Simulation summary

Task: estimate the ωB97M-V//r2SCAN+rVV10 result for the reaction Cu* + Cl* + HCOOH(g) → Cu(HCOO)* + HCl(g) at a top Cu atom (originally bonded to 3 Cl) on CuCl(110) (1.60 nm² cell) (remark: not checked against measurements; the whole slab distorted, so it may not be the real surface).
Answer: reaction energy of the ligand's uptake 1.01 eV

Q: What does r2SCAN give for an O atom (bonded to 1 In, 1 Ga and 1 Zn; 3.82 Å from the defect) at interstitial H (charge +1; as a hydroxyl; nearest metals In at 2.4 Å, In at 2.6 Å, Ga at 3.0 Å, In at 3.1 Å and In at 3.3 Å) in amorphous oxide with a metal composition of In:Ga:Zn = 3:2:1 (remark: not checked against measurements; a learned potential made the glass; without the cell's charged background, about 0.2 eV higher per unit of positive charge; with the core hole its sign may differ)?
A: The ΔE<sub>B</sub>(O 1s, initial state) with respect to the pristine-film O average is 0.02 eV and the initial-state O 1s core-level binding energy shift relative to the same atom in the defect-free structure is 0.02 eV.